* ferroelectric orthorhombic hafnium oxide, complex formed by a tantalum dopant on a hafnium site and a carbon dopant on an oxygen site, charge 0, spin 1/2, on the O site with 3 Hf at a mean 2.10 Å, about C1 symmetry, nucleus: Hf with 6 O at 2.04 to 2.27 Å and 1 C at 2.24 Å, 2.24 Å from the atom with the most spin: r²SCAN on HSE06 geometries (remark: hardly checked against measurements for such a metal; this charge is never the stable one; the electron may be partly the host's own; the isotropic part lacks core polarization) isotropic hyperfine coupling constant of ¹⁷⁷Hf -15.9 MHz, axial part (A∥ − A$_{iso}$)/2 of the ¹⁷⁷Hf hyperfine tensor 0.80 MHz